DFT results

| crystal | system | method | remark | result |
|---|---|---|---|---|
| surface reaction W(C$_{6}$H$_{6}$)$_{2}$_ads → W(C$_{6}$H$_{6}$)_ads + C$_{6}$H$_{6}$_ads on tetragonal WSi$_{2}$(112), Si termination | - | rev-vdW-DF2 | this method puts whole depositions too far uphill | reaction energy for separately adsorbed reactants and products -3.55 eV |
| Al(CH$_{3}$)$_{3}$F* dissociation to Al(CH$_{3}$)$_{2}$F* + CH$_{3}$* on Al$_{3}$Ta(110)-Al | - | optB88-vdW//rev-vdW-DF2 | this method puts whole depositions too far uphill | reaction energy for separately adsorbed reactants and products -0.38 eV |
| Ge(001) 2×1 surface without co-adsorbates | reaction SiH2* → SiH* + H* (decomposition of an adsorbed fragment; the group's H moves to a surface Ge atom that is bonded to its site) bridging neighbouring atoms of two dimers in one row (Ge and Sn), 2.56 nm² supercell | rev-vdW-DF2//r2SCAN+rVV10 | not checked against measurements; the initial surface has a lower form; the surface rearranged as it relaxed | reaction energy to the product at the most stable site found -0.12 eV |
| Ge(110) surface with its remaining dangling bonds terminated by H | reaction CH3* + H* → CH4(g) (recombinative desorption) at two bonded surface atoms (Ge-CH3 and Ge-H), 1.36 nm² supercell | RPBE//r2SCAN+rVV10 | not checked against measurements; the surface rearranged as it relaxed | reaction energy ΔE$_{r}$ to the isolated products 0.21 eV; ΔE$_{rxn}$ (adsorbed products, before desorption) 0.34 eV; product desorption energy -0.13 eV |
| glassy Si$_{2}$N$_{2}$O | reaction Si-O + HBr → Si-Br + H-O of one molecule with one Si-O bond, one typical bond, r = 1.64 Å, θ(Si–O–Si) = 126°, nearest neighbors of attacked Si: 1 O and 3 N, of leaving O: 2 Si | PBE0-D3(BJ) on r2SCAN+rVV10 geometries | the same calculation in r2SCAN+rVV10 missed its lab check on reaction energies; a learned potential made the glass; other bonds change too | reaction energy relative to the gas-phase molecule and the pristine glass (negative = exothermic) 1.23 eV |
| glassy HfO$_{2}$ | reaction Hf-O + H2O → Hf-OH + H-O of one molecule with one Hf-O bond, lowest value found among bonds of this type | PBE0-D3(BJ) on r2SCAN+rVV10 geometries | the same calculation in r2SCAN+rVV10 missed its lab check on reaction energies; a learned potential made the glass; the search is unsure in glasses with a metal; the attacked bond doesn't fully break | reaction energy relative to the gas-phase molecule and the pristine glass (negative = exothermic) -1.35 eV |
| CH$_{3}$C(C)C(ads) → CH$_{3}$CC(ads) + C(ads) on Rh(111) | - | RPBE//rev-vdW-DF2 | not checked against measurements | reaction energy for separately adsorbed reactants and products 0.15 eV |
| amorphous SiO2 with 4.1 OH per nm² | reaction O-H* + O-Hf(OMe)3* → (O)2Hf(OMe)2* + MeOH (later ligand exchange; following O-H* + Hf(OMe)4 → O-Hf(OMe)3* + MeOH; the grafted Hf is bonded to one O and two OH of the surface), 1.45 nm² cell | ωB97M-V//r2SCAN+rVV10 | not checked against measurements; one patch of a glass that a learned potential made | reaction energy ΔE$_{r}$ to the isolated products 0.51 eV; ΔE$_{rxn}$ (adsorbed products, before desorption) -0.22 eV; product desorption energy 0.73 eV |
| AlH(CH$_{3}$)Br* dissociation to AlH(CH$_{3}$)* + Br* on the (110) face of the γ phase of TiAl, Al-terminated | - | RPBE//rev-vdW-DF2 | this method puts whole depositions too far uphill | reaction energy for separately adsorbed reactants and products 0.09 eV |
| the reaction CH2CC* → CH2* + C2* on Cu(111) | - | RPBE//rev-vdW-DF2 | not checked against measurements | reaction energy for separately adsorbed reactants and products 1.53 eV |
| CCO(ads) → CO(ads) + C(ads) on Mo(110) | - | r2SCAN+rVV10//rev-vdW-DF2 | not checked against measurements | reaction energy for separately adsorbed reactants and products -0.37 eV |
| cyclo[C(C)CCHCHCHCH](ads) + O(ads) → cyclo[C(C)CCCHCHCH](ads) + OH(ads) on Ru(10-15) | - | r2SCAN+rVV10//rev-vdW-DF2 | not checked against measurements | reaction energy for separately adsorbed reactants and products 0.79 eV |
| the reaction MoOI3* → MoOI2* + I* on Si-terminated tetragonal MoSi2(112) | - | optB88-vdW//rev-vdW-DF2 | this method puts whole depositions too far uphill | reaction energy for separately adsorbed reactants and products -0.46 eV |
| bare W(110) surface | reaction MoOCl4 → MoOCl3* + Cl* (dissociative adsorption), 1.13 nm² supercell | RPBE//r2SCAN+rVV10 | not checked against measurements | ΔE$_{rxn}$ from the separated reactants to the product -4.31 eV |
| Si(001) 2×1 surface without co-adsorbates | reaction CH2* → CH* + H* (decomposition of an adsorbed fragment; the group's H moves to a surface Si atom that is bonded to its site) bridging neighbouring atoms of two dimers in one row (Si and Si), 2.36 nm² supercell | rev-vdW-DF2//r2SCAN+rVV10 | not checked against measurements; a state with two lone dangling bonds may have a lower, spin-polarized form | reaction energy (ΔE$_{rxn}$) 0.65 eV |
| fragmentation of surface-bound Al(N(CH$_{3}$)$_{2}$)I into AlI and N(CH$_{3}$)$_{2}$ adsorbates on the aluminum-terminated (110) facet of Al$_{3}$Ti | - | RPBE//rev-vdW-DF2 | this method puts whole depositions too far uphill | reaction energy for separately adsorbed reactants and products 0.37 eV |